First-principles data

According to r²SCAN on HSE06 geometries, the complex formed by Be on the Ga site and Li on the Ga site in β-Ga₂O₃ in C2/m, monoclinic (charge -2, spin 1/2, on the Ga site with 4 O at a mean 1.84 Å and the Ga site with 6 O at a mean 2.00 Å, about C1 symmetry, nucleus: Li with 6 O at 1.97 to 2.29 Å, part of the defect, 2.26 Å from the atom with the most spin) has an isotropic hyperfine constant a(⁷Li) of -1.61 MHz, a lithium-7 axial hyperfine parameter (A∥ − a_iso)/2 of 1.77 MHz, a CQ(⁷Li) of -0.09 MHz and a N↑ − N↓ in the atom's Voronoi cell of -0.004 electrons. According to r²SCAN+rVV10, the band of the antisymmetric Mo-F stretch of F bonded to Mo (the higher in wavenumber of 2 such; one mode per cell) at the reacting site after the step MoF6 → MoF5* + F* on bare Ir(111) (1.0 nm² cell) (remark: not checked against measurements; the product may have lower forms) has an IR intensity per cell with the field normal to the surface of 12 km/mol. At the r²SCAN on HSE06 geometries level, a Cr interstitial defect in zinc-blende Si₀.₅Ge₀.₅ (an ordered alloy, charge +1, spin 5/2, about Td symmetry, nucleus: Cr with 4 Si at 2.51 Å and 6 Ge at 2.81 to 2.82 Å, part of the defect and with the most spin) shows a N↑ − N↓ in the atom's Voronoi cell of 3.914 electrons. According to r²SCAN+rVV10, antipolar orthorhombic (Pbca) HfO2 with Al on 12.5% of the cation sites and W on 6.25% of the cation sites (stress-free, one quasi-random Hf26Al4W2O64 cell) has a volume per cation of 31.97 Å3. According to r²SCAN+rVV10, the band of the Hf-Cl stretch of Cl bonded to Hf (one mode per cell) at the reacting site after the step N-H* + HfCl4 → N-HfCl3* + HCl on GaN(101̄0) with all Ga on-top sites singly occupied by NH₂ and all N on-top sites by H (lateral cell size 1.0 nm²) (remark: not checked against measurements; the product may have lower forms) has an IR intensity per cell with the field normal to the surface of 35 km/mol. At the HSE level, N_O defect near the interface between amorphous Al₂O₃ and the amorphous InGa₃Zn₂O₈ beneath it (1.1 Å into the amorphous InGa3Zn2O8 from interface 1, at a site bonded to 2 Ga + 1 In, Fermi level at the VBM of amorphous InGa3Zn2O8, against N2 molecules and O2 molecules) (remark: one site in one model; includes a wider rearrangement of the stack; not converged with the cell's size; an unsure charge correction; not checked against measurements) shows a formation energy for a defect charge of +5 of -5.54 eV. At the r²SCAN level, a Ga atom (bonded to 5 O; 3.08 Å from the defect) at an O vacancy with one H 3.0 Å away (charge -1; as H on metal; the missing O was bonded to 2 In and 1 Zn; the metals nearest to the vacant site are In at 1.4 Å, In at 2.4 Å, Zn at 2.6 Å, Ga at 3.1 Å and In at 3.7 Å) in low-density amorphous structure of InGaZnO₄ at 4.75 grams per cubic centimetre (remark: such values missed their lab check; a learned potential made the glass; metals trap two of the electrons, and in HSE06 such forms are almost never as stable as charge +1) shows a nuclear quadrupole coupling constant C_Q of ⁷¹Ga of -16.8 MHz and an EFG asymmetry parameter η of 0.62. At the r²SCAN+rVV10 level, Gd on the Ge site in α-GeSe in Pnma, orthorhombic shows a gadolinium Bader net charge at a total defect charge of +1 of 1.82 e. At the r²SCAN+rVV10 level, the etch step CHF3(g) → CF (on 3 Ta) + F (on 1 Ta) + F (on 3 Ta) + H (on 1 Ta), where that H hasn't left its own atom, but only leans on the surface (CHF3 breaking its C-F bond) on bare θ-TaN(0001), Ta-terminated (lateral cell area of 0.89 nm²) (remark: a structure isn't fully relaxed; the surface is metastable, as it has a lower form) shows a ΔZPE of activation from the adsorbed state of -0.07 eV. According to HSE, an O vacancy near the interface of orthorhombic HfO₂(100) on amorphous Al₂O₃ (depth 0.1 Å into o-HfO₂ measured from interface 2, 1 Al + 2 Hf coordination) (remark: one site in one model; a metastable level; this method missed its lab check) has a trap energy ET − EV for the +1/0 transition, with respect to the a-Al₂O₃ valence band of 3.40 eV, a (+1/0) charge transition level below the CBM of amorphous Al₂O₃ of 2.04 eV, a thermodynamic transition level (0/-1) with respect to the valence band maximum of orthorhombic HfO₂ of 5.54 eV, a (0/-1) transition level below the conduction band minimum of orthorhombic HfO₂ of 0.49 eV, a trap energy ET − EV for the 0/-1 transition, with respect to the a-Al₂O₃ valence band of 5.04 eV and a (0/-1) charge transition level below the CBM of amorphous Al₂O₃ of 0.40 eV. At the RPBE on rescaled r²SCAN geometries level, the Al-Co pair (Al on Cu's site and Co on Cu's site) in Cu in Fm-3m (108-site supercell, 3.57 Å apart, on lattice sites 3.57 Å apart, sharing 4 host neighbours) (remark: the same calculation in r2SCAN missed its lab check on indium's pairs in Cu and Ag) shows a binding energy (positive for attraction) of 0.017 eV. At the r²SCAN + one-dimensional multiphonon theory with HSE06 coupling level, C on Si's site next to Te on Si's site in diamond cubic Si in Fd-3m (net spin 1 μB at charge +1 and 0 μB at charge 0) (remark: other routes probably dominate; such values missed their lab check badly, and real capture can be far faster) shows a direct nonradiative multiphonon hole capture cross section at room temperature, initial charge state 0 of 1.9e-15 cm². According to ωB97M-V/C-PCM//B3LYP-D4 with no outer waters, [MoO₄]2- + C₆H₆O₃ = [MoO₃(C₆H₅O₃)(OH)]2- (aqueous) (ligand, in any protonation state: maltolate) (remark: not checked against measurements, and ωB97M-V/SMD's mean absolute error on binding constants is 9.3 log units) has a log_10 K (25 °C) of -6.6. At the r²SCAN+rVV10 on rev-vdW-DF2 geometries level, an ordered monolayer of the phosphonic acid C12H27O3P (R-PO(OH)2 → RPO3H* + ½ H2, R = dodecyl) on bare ZrN(100) (4.77 molecules per nm², 1 per cell) (remark: not checked against measurements) shows an energy of reaction per attached molecule starting from the unfunctionalised substrate and the gas (negative if downhill) of -5.09 eV and a surface work function prior to functionalisation of 2.29 eV. According to ωB97M-V//ωB97X-D3(BJ), the gas-phase dissociative ionization e⁻ + W(CO)4(py) → W(CO)3(py)⁺ + CO + 2 e⁻ (py: pyridine) (remark: not checked against measurements; far from the other functionals) has a reaction threshold energy from thermochemistry at 0 K of 8.27 eV. According to TASK on r²SCAN+rVV10 geometries, 2H-WS₂ (P63/mmc) substitutionally doped with antimony to 7.7×10²⁰ cm⁻³ (2.08% of the sulfur sites) (ordered uncharged dopants in a bulk layered crystal, r2SCAN+rVV10-optimized lattice of the undoped material, spin-orbit effects ignored) (remark: the same calculation in HSE06 missed its lab check) has a Drude optical mass parallel to c for the rigid valence bands of the undoped host with the same number of holes of 0.923 m₀ and a rigid-band basal-plane (⊥ c) hole optical mass of the dopant-free host at the same carrier concentration of 0.698 m₀.